Calculated properties

Crystal & System & Functional & Remark & Optical permittivity perpendicular to c & Optical permittivity along c \\
\hline
wz-GaN:Be,Ge with 4.17% Be and 4.17% Ge as percentages of all cation sites & σ = 0, single SQS configuration, Ga44Be2Ge2N48 & r2SCAN & the same calculation in r2SCAN+rVV10 missed its lab check & 5.35 & 5.51 \\
wz-GaN:Sr,Ge with 4.17% Sr and 4.17% Ge as percentages of all cation sites & σ = 0, single SQS configuration, Ga44Sr2Ge2N48 & LDA & the same calculation in r2SCAN+rVV10 missed its lab check & 5.82 & 5.97 \\
In-doped wurtzite ZnO with In on 8.33% of cation sites and charge-compensating vacancies on 4.17% of cation sites & σ = 0, single SQS configuration, Zn42In4O48 & r2SCAN+rVV10 & this method missed its lab check & 4.45 & 4.48 \\
wz-GaN:Ca,Ge with 12.5% Ca and 12.5% Ge as percentages of all cation sites & σ = 0, single SQS configuration, Ga36Ca6Ge6N48 & HSE06 & the same calculation in r2SCAN+rVV10 missed its lab check & 5.19 & 5.28 \\